| Crystal | Space group | Functional | a [angstrom] | Cell length c [angstrom] | ρ [g/cm³] | Mean distance to the closest neighbouring atom [angstrom] |
|---|---|---|---|---|---|---|
| Sr2AgP | R-3m | HSE06 hybrid DFT | 4.506 | 23.12 | 3.849 | 3.135 |